First-principles data

| Crystal | Case | Functional | d_min(H_ads···In_surf), nonbonded [Å] | Maximum adsorption-induced Si–H bond length change [Å] |
|---|---|---|---|---|
| SiH3(NMe2) adsorbed on InP(100)-(2×2), ending in P dimers with one H each | coverage 0.72 per nm², intact | r²SCAN+rVV10 | 3.14 | 0.010 |